Compound & Symmetry & Method & Distance to the next valence band [eV] \\
\hline
tungsten disulfide & P-6m2 & r²SCAN+rVV10 & 0.14 \\
TbHoO2(CN2) & P3m1 & r²SCAN & 0.00 \\
AcSbOS2 & P4/nmm & r²SCAN+rVV10 & 0.00 \\
K2SiN2 & Ibam & r²SCAN & 1.26 \\
Dy3CuGeSe7 & P63 & r²SCAN & 0.00 \\
Er2O2(CN2) & P-3m1 & r²SCAN & 0.00 \\
Sr3SiH2 & Cmcm & r²SCAN+rVV10 & 0.02 \\
C6H8Cl2N4O8 & P21/c & r²SCAN+rVV10 & 0.00 \\
Cs2PoOF4 & Cmcm & r²SCAN & 0.00 \\
LiSAF & P21/c & r²SCAN & 0.00 \\
NbHS2 & R3m & r²SCAN+rVV10 & 1.05 \\
C12H12ClNO5 & P21 & r²SCAN+rVV10 & 0.00 \\
Ag2IF·H2O & P21 & r²SCAN+rVV10 & 0.24 \\
BaB4S7 & Pmn21 & r²SCAN & 0.00 \\
Cs2AgPmCl6 & Fm-3m & r²SCAN+rVV10 & 0.00 \\
Tl2DyHoSe4 & P2/m & r²SCAN+rVV10 & 1.01 \\